| compound | space group | case | method | remark | result |
|---|---|---|---|---|---|
| the sublimation 1/4 Zn4(OCH2tBu)4(Et)4(s) → ZnC7H16O(g) | - | molecular crystal, space group P42/n, 2 formula units per primitive cell | rev-vdW-DF2 | this method missed its lab check on differences between like compounds; this functional's sublimation energies depend on the pseudopotentials | magnitude of the static lattice energy (vibrations neglected) 146.8 kJ/mol; solid-to-gas enthalpy change at 298 K 142.2 kJ/mol |
| neutral Na atom interacting with a neutral Se atom in vacuum | - | lowest-lying state found, measured from the free-atom dissociation limit | scalar-relativistic r2SCAN | not checked against measurements | interatomic potential energy U(r) at r = 0.5 Å 763.1 eV; interatomic potential energy U(r) at r = 0.6 Å 448.1 eV; interatomic potential energy U(r) at r = 0.7 Å 264.6 eV; interatomic potential energy U(r) at r = 0.8 Å 156.5 eV; interatomic potential energy U(r) at r = 0.9 Å 95.28 eV; interatomic potential energy U(r) at r = 1 Å 60.18 eV |
| NH3 adspecies on the Si termination of C54 TiSi2(111) | - | - | RPBE//rev-vdW-DF2 | the same calculation in rev-vdW-DF2 missed its lab check | Ead (negative = bound) -0.23 eV |
| reaction InCl3(NH3)⁺(g) → InCl3⁺(g) + NH3(g) | - | - | ωB97M-V//ωB97X-D3(BJ) | not checked against measurements | energy of dissociation at 0 K 2.09 eV |
| Ca1 Co2 Si2 | I4/mmm, No. 139 | geometry optimized at the r²SCAN level | DFT-PBEsol | - | ρλ along the a axis at constant λ 16.9 ×10⁻¹⁶ Ω m²; ρ₀λ product along c (constant mean free path approximation) 12.3 ×10⁻¹⁶ Ω m²; ρλ product (constant mean free path, from the direction-averaged conductivity) 15.0 ×10⁻¹⁶ Ω m² |
| La3 Pd5 Si1 | Imma, No. 74 | relaxed using the r2SCAN functional, a the shortest axis and b the longest | r2SCAN + spin-orbit coupling | - | ballistic-limit conductance per cross-sectional area, current crossing the (111) plane 0.246 ×10¹⁵ S/m² |
| zinc-blende ZnSe | F-43m, No. 216 | - | DFT-r2SCAN | - | d_Zn–Se (4 nearest Se) 2.45 angstrom; Zn–Se bond-stretching force constant (4 nearest Se neighbours) 3.9 eV/Å² |
| Mo(N(CH3)2)3 adsorbed on Si-terminated hexagonal MoSi2(10-11) | - | - | rev-vdW-DF2 | this method missed its lab check | formation energy relative to Mo(s), CH4(g), NH3(g) and H2(g) 4.40 eV |
| hydroxylated tetragonal SrTiO3(001), SrO-ended, with 3.3 OH that bridge two Sr and 3.3 lattice OH per nm² | - | surface O atom (bonded to 2 Ti and 4 Sr; 3.3 Å below the surface's top heavy atom; one of 12 alike) | HSE06 ΔSCF on r2SCAN+rVV10 geometries | its lab check passed, but had no case like this; the real surface's full reconstruction is left out; the surface is metastable, as it has a lower form | O 1s XPS binding energy on the vacuum scale with single-line experimental calibration 532.80 eV; O 1s binding energy shift relative to the substrate peak 0.30 eV |
| a Si dangling bond (backed by two Si and one Ge) with N in place of the Si near the interface of HfO2/SiO2 on Si0.75Ge0.25(001) strained to Si | - | 0.5 Å into the Si0.75Ge0.25 from interface 1, the upper (001) face of Si0.75Ge0.25 against SiO2 | TASK | one site in one model; one charge is only metastable; the same calculation in HSE06 missed its lab check | Fermi level position above the Si0.75Ge0.25 VBM where the stable charge state changes between -1 and -2 0.85 eV |
| reaction Mo((CH3)3CN)2(N(CH3)2)2* → Mo(CH3C(CH2)(CH3)N)((CH3)3CN)(N(CH3)2)2* + H* on Mo(110) precovered with 1.1 (CH3)3CN per nm² | - | periodic surface cell of 1.75 square nanometres | harmonic transition-state theory on rev-vdW-DF2 | this method missed its lab check on clean surfaces' barriers; an adsorbed state may be short-lived; may be too fast, as any rise to the separated fragments isn't counted | lg(k_fwd/s⁻¹) at 200 °C 5.6; lg(k_fwd/s⁻¹) at 300 °C 6.8; lg(k_fwd/s⁻¹) at 400 °C 7.7 |
| Mg_Sn in free-standing monolayer 1T-SnSe2 | - | - | r2SCAN+rVV10 + spin-orbit coupling | one charge is never the lowest in HSE06 (negative U); such values missed their lab check | E(0/-1) - E_VBM 1.00 eV; E_CBM - E(0/-1) 0.08 eV; (0/-1) charge transition level relative to the vacuum level -5.30 eV; E(-1/-2) - E_VBM 1.02 eV; E_CBM - E(-1/-2) 0.06 eV; (-1/-2) charge transition level relative to the vacuum level -5.27 eV |
| bare amorphous InGaZnO4 | - | Cl atom (bonded to Hf) of intact adsorbed HfCl4, coverage 0.86 per nm² | PBEsol ΔSCF on r2SCAN+rVV10 geometries | its lab check passed, but had no case like this; one small patch, and a learned potential made the glass | Cl 2p3/2 core-electron binding energy (CEBE) from the adsorbate-free substrate's vacuum level on a scale anchored to one measured line 204.25 eV |
| Cu | Fm-3m | free-standing 0.72 nm thick (100) film, 4 atomic layers, with 7.8 H atoms/nm² adsorbed in an ordered layer on the top face | PBEsol on rescaled r2SCAN geometries | - | N(EF) per atom of the conductor 0.279 states/(eV atom) |
| pristine NiAl (110) facet | - | surface Al atom (bonded to 6 Ni and 4 Al, and to Zn of the adsorbate; level with the adsorbate-free surface's top heavy atom) beside reacted ZnMe2 (split into CH3Zn (on Al and Ni) and CH3 (on Al and Ni)), at a coverage of 1.08/nm² | PBEsol ΔSCF on r2SCAN+rVV10 geometries | its lab check passed, but had no case like this; its calibration, in a metal, may not carry over; other products may be lower | Al 2p3/2 XPS peak position on a Fermi-referenced binding-energy scale calibrated with one measured line 72.39 eV |
| L12 Al3Sc Σ5 (310)[001] STGB containing Si substituted for Sc | - | areal solute density 1.89 atoms/nm² | DFT-r2SCAN | the solute changed the boundary's structure | min. Si-Al interatomic distance, d_min 2.48 angstrom; min. Si-Sc interatomic distance, d_min 2.69 angstrom; Δδn (normal expansion, relative to clean GB) 0.17 angstrom |
| metathesis reaction WO2Cl2 + Si2H6 → WH(O)2Cl + SiH3SiH2Cl in the gas phase | - | - | PW6B95-D3(BJ)//ωB97X-D3(BJ) | not checked against measurements | molar reaction enthalpy ΔrH at T = 298 K 44.8 kJ/mol |
| the gas-phase dissociative ionization e⁻ + AlMe2(CH2SiMe3) → AlMe(CH2SiMe3) + CH3⁺ + 2 e⁻ | - | - | r2SCAN-D4//ωB97X-D3(BJ) | not checked against measurements | thermodynamic threshold energy at 0 K 13.42 eV |
| bare Mo(110) versus amorphous SiO2 with 4.1 OH per nm² | - | initial uptake of MoCl5 after the inhibitor 3-hexyne (100 Pa; a full layer wherever it stays), precursor at 10 Pa | transition-state theory on rev-vdW-DF2//r2SCAN+rVV10 (no better than guessing on published processes) | this method missed its lab check on sticking probabilities; first steps on ideal surfaces, not a film's selectivity; one patch of a glass that a learned potential made; the limits are for a further step that takes 1 s or no time; the slab has a lower form; this approach missed its lab check on selectivity; uptake on Mo(110) is rough; uptake on SiO2 may be too low | lower bound on log10(r_uptake on Mo(110) / r_uptake on SiO2) at 250 °C -1.0; lower bound on log10(r_uptake on Mo(110) / r_uptake on SiO2) at 400 °C -3.8; lower bound on log10(r_uptake on Mo(110) / r_uptake on SiO2) at 550 °C -5.6; upper limit of the log10 uptake-rate ratio Mo(110)/SiO2 at 250 °C 1.8; upper limit of the log10 uptake-rate ratio Mo(110)/SiO2 at 400 °C 1.7; upper limit of the log10 uptake-rate ratio Mo(110)/SiO2 at 550 °C 1.4 |
| SiF2 adsorbed on the Si/Ti-terminated Ti5Si3(0001) surface | - | - | detailed balance with unit sticking on optB88-vdW//rev-vdW-DF2 | the same calculation in rev-vdW-DF2 missed its lab check on binding energies; the program warned about an electronic state | lg(k_des/s⁻¹) at T = 200 °C -10.0; lg(k_des/s⁻¹) at T = 300 °C -5.2; lg(k_des/s⁻¹) at T = 400 °C -1.9 |
| wurtzite gallium nitride | P63mc, No. 186 | potassium interstitial migration, path: the lowest for long-range travel within one plane, charge +1 | DFT-r2SCAN | a rival form or path lies close; not checked against measurements | migration barrier at a hydrostatic volumetric strain of -1.5% 0.504 eV; migration barrier at a hydrostatic volumetric strain of +1.5% 0.505 eV; activation energy for migration under +2% biaxial strain in the (001) plane 0.331 eV; migration energy at -1% strain under uniaxial stress along [100], most favorable orientation 0.542 eV; migration energy at +1% strain under uniaxial stress along [100], most favorable orientation 0.477 eV |
| sinoite (disilicon dinitride oxide) | - | hydrogen–nitrogen complex (H_i–N_O), charge -1, spin 1/2, about Cs symmetry, nucleus: N with 1 H at 1.03 Å and 2 Si at 1.70 Å, part of the defect, 1.7 Å from the atom with the most spin | PBEsol on HSE06 geometries | this charge is never the stable one | a_iso(¹⁴N) 104 MHz; ¹⁴N anisotropic hyperfine constant b (A∥ = a + 2b) -0.22 MHz; e²Qq/h (¹⁴N) 2.52 MHz; spin-up minus spin-down electron count in the atom's Voronoi cell 0.069 electrons |
| one La interstitial in phosphorus-doped silica glass with one P per eight Si | - | q = 0, average of the lowest-energy sites of the cells | DD-PBE0 on r2SCAN geometries | not checked against measurements; the glass is a bond-switching model | solution energy with a gas-phase La atom as reference -5.45 eV |
| gas-phase dissociative ionization e⁻ + NEtMe → MeN=CH2⁺ + CH3 + 2 e⁻ | - | parent molecule: ethylmethylaminyl radical | CCSD(T)//ωB97X-D3(BJ) | not checked against measurements | thermodynamic threshold energy at 0 K 10.04 eV |
| neutral Ta atom interacting with a neutral Bi atom in vacuum | - | lowest-lying state found, measured from the free-atom dissociation limit | scalar-relativistic PBE0 | not checked against measurements; lacks spin-orbit coupling, which matters here | interatomic potential energy U(r) at r = 1.2 Å 150.0 eV; interatomic potential energy U(r) at r = 1.3 Å 99.81 eV; interatomic potential energy U(r) at r = 1.4 Å 66.27 eV; interatomic potential energy U(r) at r = 1.5 Å 43.98 eV; interatomic potential energy U(r) at r = 1.6 Å 29.04 eV; interatomic potential energy U(r) at r = 1.8 Å 11.53 eV |
| B-doped wurtzite AlN with B on 4.17% of cation sites | - | (0001) layer, -1% biaxial strain, one quasi-random Al46B2N48 structure, lowest polarization-inversion path found with no constraint on the path, 48 formula units | r2SCAN+rVV10 | not checked against measurements | polarisation switching barrier 91.5 meV per formula unit |
| gaseous MoI5 | - | name: molybdenum pentaiodide | PBE0-D3(BJ)//ωB97X-D3(BJ) | not checked against measurements | VIE 7.88 eV; adiabatic electron affinity EA_ad 4.07 eV |
| the gas-phase reaction WF6(NH2Me) → WF6 + MeNH2 | - | - | a collision-limit estimate on r2SCAN-D4//PBE0-D3(BJ) | not checked against measurements | log10 k∞ (s⁻¹), upper bound, 200 °C 11.1; log10 k∞ (s⁻¹), upper bound, 300 °C 12.3; log10 k∞ (s⁻¹), upper bound, 400 °C 13.1 |
| dicobalt hexacarbonyl tert-butylacetylene adsorbed on bare Co(0001) | - | associative (non-dissociative) adsorption at 0.68 nm⁻² | r2SCAN+rVV10 | - | net charge of the adsorbed species by Bader partitioning -2.50 e; work function change upon adsorption -0.14 eV; magnitude of the net Hirshfeld spin moment on the adsorbate 0.55 μ_B |
| an isolated pair of neutral Rh and Bi atoms | - | lowest electronic state found, head-on collision, by centre-of-mass energy | scalar-relativistic r2SCAN | not checked against measurements | turning-point distance for a collision energy of 300 eV 1.013 angstrom; turning-point distance for a collision energy of 1000 eV 0.759 angstrom; turning-point distance for a collision energy of 3000 eV 0.557 angstrom |
| aqueous Si–O cleavage reaction between NH2OH (reacting at its O site) and SiF3-OSi(OH)3 (a molecular model of SiO2) | - | 3 additional explicit water molecules, 1 M etchant, associative mechanism | PBE0-D3(BJ)/SMD//B3LYP-D4 | this method missed its lab check; the change with temperature is unreliable; a lower path may exist | log10 of the per-bond transition state theory rate in s⁻¹ at 80 °C in 1 M etchant 5.6 |
| monoclinic gallium oxide | - | hydrogen–vacancy complex (H_i–Va_O), Cs-symmetric center with net charge +1 at a 3-coordinated oxygen position | PBEsol at r2SCAN's lattice | the H fills the vacancy | H–Ga bond length at the defect 1.637 angstrom |